Within DFT-PBE, nitrogen substituting for oxygen (next to 3 Ca and 3 Sr) in Sr2CaO3 [P-3m1, trigonal] (-2.4% (0001) biaxial strain ({111} of the parent cubic lattice), 8.33% N-doped) is found to have a net magnetic moment of the simulation cell (spin only) of 0.999 μB.
Within DFT (r2SCAN), Co substituting for Ag in RbAgO [I4/mmm] (1 in 12) (remark: doubtful) is found to have a net magnetic moment of the simulation cell (spin only) of 2 μB.
Within DFT-PBEsol, titanium substituting for calcium in CaNiH3 [R-3m, rhombohedral] (substituted fraction x = 1/7) (remark: doubtful) is found to have a net magnetic moment of the simulation cell (spin only) of 1.258 μB and a maximum local spin moment of 0.887 μB.
Within DFT-PBEsol, sulfur substituting for nitrogen (site 2 of 8) in TiGe3Si2N8 [Pm, monoclinic] (substituted fraction x = 1/24) is found to have a net magnetic moment of the simulation cell (spin only) of 1 μB and a maximum local spin moment of 0.264 μB.
A neutral yttrium vacancy (site 2 of 2) in Y2TaNbO8 [C2, monoclinic] (24-atom supercell) was studied in hybrid DFT (HSE06), where its net magnetic moment of the simulation cell (spin only) equals 1 μB and its maximum local spin moment equals 0.644 μB.
Within DFT-PBE, lead substituting for indium in InAlS3 [R3c, rhombohedral] (substituted fraction x = 1/6) (remark: doubtful) is found to have a net magnetic moment of the simulation cell (spin only) of 0.078 μB and a maximum local spin moment of 0.011 μB.
Within DFT-PBEsol, cadmium substituting for gallium in GaAlB2N4 [P3m1, trigonal] (substituted fraction x = 1/4) (remark: doubtful) is found to have a net magnetic moment of the simulation cell (spin only) of 0.000 μB and a maximum local spin moment of 0.000 μB.
A neutral oxygen vacancy (next to 2 Nb) in CsNbWO6 [Imma, orthorhombic] (36-atom supercell) was studied in DFT (r2SCAN) (remark: doubtful), where its net magnetic moment of the simulation cell (spin only) equals 2 μB.
Within RPBE+D3, tellurium substituting for iodine in Na3Cl2I [P-3m1, trigonal] (1 in every 4, with +2.4% equibiaxial strain parallel to (0001) in the ordered crystal's frame) (remark: doubtful) is found to have a net magnetic moment of the simulation cell (spin only) of 0.990 μB.
Manganese substituting for zinc in ordered Mg0.5Zn0.5O [P-4m2, tetragonal] (substituted fraction x = 1/8) was studied in LDA+U, where its net magnetic moment of the simulation cell (spin only) equals 5 μB and its maximum local spin moment equals 4.438 μB.
A neutral zinc vacancy (site 1 of 2) in 4H-ZnS (+1.6% biaxial strain in the (0001) plane, 32-atom supercell) was studied in DFT-PBE (remark: doubtful: the moment doesn't fit the electron count, so bands are partly filled on this k-mesh), where its net magnetic moment of the simulation cell (spin only) equals 1.272 μB and its maximum local spin moment equals 0.133 μB.
Na4Li2MnCl8 [I4/mmm, tetragonal] was studied in DFT (r2SCAN), where its net magnetic moment of the simulation cell (spin only) equals 10 μB and its maximum local spin moment equals 4.464 μB.
Within PBE+D3, a neutral germanium vacancy (site 2 of 3) in SnGe3Si2N8 [Pm, monoclinic] (28-atom supercell) is found to have a net magnetic moment of the simulation cell (spin only) of 4 μB and a maximum local spin moment of 0.340 μB.
Within DFT-PBEsol, hafnium substituting for tantalum in Li2TaNbO6 [R3, rhombohedral] (substituted fraction x = 1/4) (remark: doubtful) is found to have a net magnetic moment of the simulation cell (spin only) of 0.999 μB and a maximum local spin moment of 0.096 μB.
Within SCAN, a neutral Si vacancy (site 1 of 2) in GeSi5N8 [I-4] (28-atom cell) is found to have a net magnetic moment of the simulation cell (spin only) of 4 μB and a maximum local spin moment of 0.554 μB.
Within DFT-PBEsol, niobium substituting for titanium in TiSiO4 [C2, monoclinic] (substituted fraction x = 1/6) is found to have a net magnetic moment of the simulation cell (spin only) of 1 μB.
Tantalum substituting for zirconium in ordered Hf0.5Zr0.5O2 [Pmmn, orthorhombic] (substituted fraction x = 1/8) was studied in r²SCAN+rVV10, where its net magnetic moment of the simulation cell (spin only) equals 1 μB and its maximum local spin moment equals 0.373 μB.
Within DFT-PBE, titanium substituting for indium in ordered Sc0.5In0.5N [R-3m, rhombohedral] (+1.6% (0001) biaxial strain ({111} of the parent cubic lattice), 25% Ti-doped) (remark: doubtful) is found to have a net magnetic moment of the simulation cell (spin only) of 0.272 μB and a maximum local spin moment of 0.169 μB.
Within DFT-PBEsol, the neutral fluorine interstitial in Ge3N4 [I-43d, cubic] (28-atom supercell) (remark: doubtful) is found to have a net magnetic moment of the simulation cell (spin only) of 1 μB.
Within DFT-PBE, In substituting for Sn (site 2 of 2) in HgZn2Sn3P6 [P-4m2] (1 in 6) (remark: doubtful) is found to have a net magnetic moment of the simulation cell (spin only) of 0.352 μB and a maximum local spin moment of 0.025 μB.
Within DFT-PBEsol, silicon substituting for gallium in a sheet of ordered In0.5Ga0.5Se (substituted fraction x = 1/9) (remark: doubtful) is found to have a net magnetic moment of the simulation cell (spin only) of 0.495 μB and a maximum local spin moment of 0.028 μB.
Within PBE+D3, the neutral hydrogen interstitial in InGa3Al2N6 [P3m1, trigonal] (36-atom supercell) (remark: doubtful) is found to have a net magnetic moment of the simulation cell (spin only) of 0.122 μB and a maximum local spin moment of 0.041 μB.
A neutral silicon vacancy (site 2 of 2) in alpha-Si3N4 (28-atom supercell) was studied in DFT-PBE, where its net magnetic moment of the simulation cell (spin only) equals 4 μB and its maximum local spin moment equals 0.602 μB.
Within DFT (r2SCAN), indium substituting for titanium (site 2 of 2) in orthorhombic La2Ti2O7 [Cmc2_1, orthorhombic] (substituted fraction x = 1/8) is found to have a net magnetic moment of the simulation cell (spin only) of 1 μB and a maximum local spin moment of 0.502 μB.